First-principles data

crystal & symmetry & functional & volume [A^3/atom] \\
\hline
Fe3Co4 & R3 & DFT-r2SCAN & 11.2 \\
Co3NiPt5 & Cmcm & DFT-r2SCAN & 13.6 \\